Calculations on NiAuS2 (space group P63/mmc) with r2SCAN+SOC yield a magnetocrystalline anisotropy constant of -0.57 MJ/m³ and a MAE of -0.25 meV per magnetic atom. With r²SCAN, we obtain for Cu2CdGeSe2S2 (space group Fmm2, #42) a h⁺ polaron eff. mass of 0.93 m_0. With r2SCAN+SOC, we obtain for ScCoZn2 (space group Cmcm, #63) a magnetocrystalline anisotropy constant of 0.015 MJ/m³ and a MAE of 0.0057 meV per magnetic atom. With r2SCAN+U, we obtain for EuAs2O6 (space group P-31m, #162) a Curie temperature (Tc) of 0.47 K, a mean-field ordering temperature of 0.57 K, a TCW of 0.57 K, a magnon bandwidth of 0.080 meV, a magnon stiffness of 0.31 meV Å² and an exchange stiffness A of 0.01 pJ/m. With r2SCAN+SOC, we obtain for VZn2 (space group Cmcm, #63) a magnetocrystalline anisotropy constant of 0.0034 MJ/m³ and a MAE of 0.0009 meV per magnetic atom. With r2SCAN shifted to the HSE06 gap, we obtain for RbTeF6 (space group R-3m, #166) a computed absorption onset energy minus bandgap of 0.02 eV, a direct optical absorption onset E_onset at 10 μm⁻¹ of 1.76 eV, a direct optical absorption coefficient α at λ = 589 nm of 0.060 per μm and an ideal PCE at 0.5 μm absorber thickness (direct transitions only) of 11.8 %. Calculations on the 193Ir Mössbauer effect in FeCo2Ir (space group P4/mmm, #123) with r²SCAN yield a quadrupole splitting (QS) at the Ir site of -0.08 mm/s, an electric field gradient Vzz at Ir of -0.54 ×10²¹ V/m² and an EFG asymmetry (Ir) of 0.00. Calculations on Ba3Sr2Sb3 (space group P6_3/mcm, #193) with r2SCAN+rVV10 yield an energy above the hull (EAH) of 9 meV/atom, a cohesive energy per atom of 3.61 eV per atom and a formation enthalpy with spin-orbit coupling of -1.239 eV per atom. With r²SCAN, we obtain for Y2ZrNi2 (space group Immm, #71) a partial DOS of Y 4d states at EF per eV and Y atom of 1.00, a partial DOS of Zr 4d states at EF per eV and Zr atom of 1.04 and a partial DOS of Ni 3d states at EF per eV and Ni atom of 0.38. With r2SCAN+SOC, we obtain for Mo2CrSi (space group Ama2, #40) an orbital moment per Cr atom (M ∥ c) of -0.002 Bohr magnetons and a μ_orb of Cr (spins ∥ b) of 0.002 Bohr magnetons. With r²SCAN, we obtain for HfAu2 (space group I4/mmm, #139) an electric field gradient Vzz at Hf of -3.04 ×10²¹ V/m², a magnitude of CQ(Hf) of 247 MHz, a highest pure quadrupole resonance frequency of hafnium of 53.0 MHz, an electric field gradient Vzz at Au of -4.45 ×10²¹ V/m² and an EFG asymmetry (Au) of 0.00. Calculations on a W antisite on the Zr site in Fr2ZrW3O12 (space group C2, #5) (at the chemical potential limit most favorable to the defect) with r2SCAN with HSE06 band edges (remark: further charges may be stable) yield a formation energy with the Fermi level at midgap of -3.17 eV. With r²SCAN, we obtain for NbMnIr6 (space group P-6m2, #187) an EFG asymmetry (Mn) of 0.26. Calculations on the 197Au Mössbauer spectrum of Ba2PtAu (space group Amm2) with r²SCAN yield a quadrupole splitting (QS) at the Au site of 1.73 mm/s, an electric field gradient Vzz at Au of 16.1 ×10²¹ V/m² and an EFG asymmetry (Au) of 0.24. With r²SCAN, we obtain for FeIr2 (space group C2/m, #12) an EFG asymmetry (Fe) of 0.84. Calculations on UPd2Al3 (space group P6/mmm) with r²SCAN (remark: metallic, and in good metals electrons carry most of the heat) yield a speed of sound (longitudinal) of 5.19 km s⁻¹, a transverse speed of sound of 2.98 km s⁻¹, a Debye velocity of 3.31 km s⁻¹, a θD of 378 K and a κ_min of 0.91 W m⁻¹ K⁻¹.